Q: What does PW91 give for a (001)-oriented surface of rock-salt NSc (13.4 Å film)?
A: The density of states within about 0.2 eV of the Fermi level is 0.016 states/eV per atom.

Task: estimate the r2SCAN meta-GGA result for the (110) surface of B2 ScAl (Pm-3m) (16.6 Å film).
Answer: density of states within about 0.2 eV of the Fermi level 0.492 states/eV per atom

Q: What does rev-vdW-DF2 give for a nanosheet of O1-CoO2 (P-3m1) (1 layer)?
A: The density of states within about 0.2 eV of the Fermi level is 0.757 states/eV per atom, the spin polarisation near the Fermi level is -74.90 % and the largest spin moment on one atom is 0.755 μB.

Q: What does DFT (PBEsol) give for a (10-10)-oriented surface of MoN2V (P-3m1) (4.8 Å film)?
A: The density of states within about 0.2 eV of the Fermi level is 0.535 states/eV per atom.

Task: estimate the DFT (PBEsol) result for the (010) surface of W2Mo (Cmmm) (9.5 Å film) (remark: doubtful).
Answer: density of states within about 0.2 eV of the Fermi level 1.009 states/eV per atom

Q: What does DFT (PBEsol) give for a (100)-oriented surface of FeLaSi (P4/nmm) (16.2 Å film) (remark: doubtful)?
A: The density of states within about 0.2 eV of the Fermi level is 1.124 states/eV per atom.

Q: What does DFT (PBEsol) give for a film with its surfaces parallel to the (10-10) planes of F6K2Rh (about 10 Å thick, with Cs for the outermost K)?
A: The density of states within about 0.2 eV of the Fermi level is 0.817 states/eV per atom, the spin polarisation near the Fermi level is -98.01 % and the largest spin moment on one atom is 0.526 μB.

Task: estimate the DFT (PBE) result for PtCuSn2 (Pnnm).
Answer: density of states within about 0.2 eV of the Fermi level 0.382 states/eV per atom

Q: What does DFT-LDA give for the (010) surface of TiAs2 (Pnnm) (9.8 Å film)?
A: The density of states within about 0.2 eV of the Fermi level is 0.707 states/eV per atom.

Task: estimate the DFT (PBE) result for a (100)-oriented surface of rutile O2V (P42/mnm) (13.6 Å film).
Answer: density of states within about 0.2 eV of the Fermi level 0.705 states/eV per atom

Task: estimate the DFT (PBE) result for a (110)-oriented surface of Heusler Co2FeSi (7.9 Å film).
Answer: density of states within about 0.2 eV of the Fermi level 0.593 states/eV per atom, spin polarisation near the Fermi level -20.73 % and largest spin moment on one atom 2.929 μB

Q: What does DFT (PBEsol) give for a (10-11)-oriented surface of CdIr4 (R-3m) (9.5 Å film)?
A: The density of states within about 0.2 eV of the Fermi level is 1.115 states/eV per atom.

Q: What does DFT (PBEsol) give for a (001)-oriented surface of orthorhombic Fe2N (4.7 Å film)?
A: The density of states within about 0.2 eV of the Fermi level is 1.061 states/eV per atom, the spin polarisation near the Fermi level is -39.27 % and the largest spin moment on one atom is 2.382 μB.

Task: estimate the DFT (PBEsol) result for FeCo2NiB2 (Fmm2).
Answer: density of states within about 0.2 eV of the Fermi level 1.017 states/eV per atom, spin polarisation near the Fermi level -51.37 % and largest spin moment on one atom 1.914 μB

Q: What does DFT (PBEsol) give for the (11-20) surface of InBNSb (R3m) (5.4 Å film)?
A: The density of states within about 0.2 eV of the Fermi level is 0.306 states/eV per atom.

Task: estimate the DFT (PBEsol) result for CoNiCu (C2/m).
Answer: density of states within about 0.2 eV of the Fermi level 0.910 states/eV per atom, spin polarisation near the Fermi level -64.28 % and largest spin moment on one atom 1.730 μB

Q: What does DFT (PBE) give for a (110)-oriented surface of Au2KNa (P4/mmm) (5.3 Å film)?
A: The density of states within about 0.2 eV of the Fermi level is 0.188 states/eV per atom.

Q: What does DFT (PBE) give for the (010) surface of CrWB2 (Amm2) (6.1 Å film) (remark: doubtful)?
A: The density of states within about 0.2 eV of the Fermi level is 0.750 states/eV per atom.

Q: What does r2SCAN+D3(BJ) give for rock-salt LaS (Fm-3m)?
A: The density of states within about 0.2 eV of the Fermi level is 0.542 states/eV per atom and the mean Fermi velocity is 7.362 10⁵ m/s.

Task: estimate the DFT (PBE) result for BiCdPSn (R3m) (remark: doubtful).
Answer: density of states within about 0.2 eV of the Fermi level 0.050 states/eV per atom

Task: estimate the DFT (PBE) result for a (11-20)-oriented surface of C2GeSn (R3m) (5.1 Å film).
Answer: density of states within about 0.2 eV of the Fermi level 0.279 states/eV per atom

Q: What does r2SCAN meta-GGA give for the (100) surface of orthorhombic TiNiSi (Pnma) (9.1 Å film)?
A: The density of states within about 0.2 eV of the Fermi level is 0.535 states/eV per atom.

Task: estimate the r2SCAN meta-GGA result for AlTa (P-6m2).
Answer: density of states within about 0.2 eV of the Fermi level 0.442 states/eV per atom and mean Fermi velocity 6.148 10⁵ m/s

Task: estimate the DFT (PBE) result for a (100)-oriented surface of CCo2Se (Pmn21) (7.0 Å film).
Answer: density of states within about 0.2 eV of the Fermi level 0.543 states/eV per atom